formula  symmetry  system  theory  remark  result
Mg4SSeTe2  No. 6  -  SevenNet-0 (machine-learned potential)  -  GH 15.58 GPa; E_Hill 41.31 GPa; Poisson's ratio (Voigt–Reuss–Hill average) 0.326; speed of sound (longitudinal, polycrystalline) 4.290 km/s; polycrystalline transverse sound velocity 2.180 km/s; elastic Debye temperature θD 235.8 K
InAlP2  No. 115  -  DFT (PBEsol)  -  harmonic mean of the directional hole effective masses 0.252 m_e
VZn3  No. 221  -3% biaxial strain in the (001) plane  DFT (PBE)  without LO-TO splitting  highest optical phonon frequency at Γ 282 cm⁻¹
VAsBr  No. 65  at 1 GPa  MACE-MPA-0 (machine-learned potential)  doubtful: it relaxed to a cell whose proportions differ from the given one's by over 8%  V/N 22.8 Å3/atom
CaMgNH  Imma  -  PET-OMat-S (machine-learned potential)  -  energy per atom referenced to the I-4m2 atomic arrangement -93.97 meV/atom
Al4NP3  No. 160  -  PET-MAD-S 1.6 (machine-learned potential)  -  K0 97 GPa
Ge5Sn  I-4m2  -  MS2  -  average DOS within approximately ±0.2 eV of the Fermi level 0.016 states/eV per atom
Ag4Cl3Br  No. 123  -  DFT (PBEsol)  -  formation energy from the elements -0.27 eV atom⁻¹